formula & space group & system & theory & mean nearest-neighbor separation [angstrom] & geometric slab thickness excluding atomic radii [angstrom] & minimum atomic pair distance r_min [angstrom] \\
\hline
Ba2AuCu & Amm2, no. 38 & (010) surface, 11.3 Å film & PBEsol & 2.951 & 9.080 & 2.630 \\